{"compound": "Ga3Ir2Y2", "space_group": "C2/m", "method": "r2SCAN", "K0 [GPa]": 118}
{"compound": "AuBr3Ce4N4", "space_group": "Amm2", "method": "r2SCAN", "energy separation between the two highest valence bands [eV]": 0.30}
{"compound": "LaRuGa3", "space_group": "Pm-3m", "method": "r2SCAN", "Ru quadrupolar coupling constant CQ (absolute value) [MHz]": 26.5, "Ru NQR frequency ν_NQR (highest line) [MHz]": 7.95}
{"compound": "Er3Ga8Rh3", "space_group": "Immm", "method": "r2SCAN", "plasma energy [eV]": 3.09, "vF,rms [×10⁵ m/s]": 3.49, "product of resistivity and mean free path [×10⁻¹⁶ Ω m²]": 20.2, "lowest Drude plasma frequency [eV]": 2.28, "largest principal plasma frequency [eV]": 3.48, "figure of merit ρλ along the optimal transport axis [×10⁻¹⁶ Ω m²]": 17.0}
{"compound": "TaCu5Au4", "space_group": "P4/mmm", "method": "r2SCAN", "mean atomic volume [Å³ per atom]": 14.5}
{"compound": "KLiPuSe3", "space_group": "Cmcm", "method": "r2SCAN+rVV10", "K 3p orbital occupancy per atom": 6.0, "occupied K 3p band center relative to the valence band maximum [eV]": -13.26, "Pu 6d orbital occupancy per atom": 2.5, "Pu 5f orbital occupancy per atom": 5.1, "occupied Pu 5f band center relative to the valence band maximum [eV]": -1.37, "Se 4p orbital occupancy per atom": 4.7}
{"compound": "CoIn2Sc3Y3", "space_group": "P-62m", "method": "r2SCAN", "mean net atomic charge of Y from Bader analysis [e]": 1.37, "mean net atomic charge of Sc from Bader analysis [e]": 1.21, "mean net atomic charge of Co from Bader analysis [e]": -3.25, "mean net atomic charge of In from Bader analysis [e]": -2.25}
{"compound": "Ga2NbV5", "space_group": "Pbam", "method": "r2SCAN", "Nb 4d orbital occupancy per atom": 4.5, "centre of gravity of the occupied Nb 4d states with respect to the Fermi energy [eV]": -2.07, "V 3d orbital occupancy per atom": 3.9, "centre of gravity of the occupied V 3d states with respect to the Fermi energy [eV]": -1.46, "Ga 4s orbital occupancy per atom": 1.1, "centre of gravity of the occupied Ga 4s states with respect to the Fermi energy [eV]": -7.26}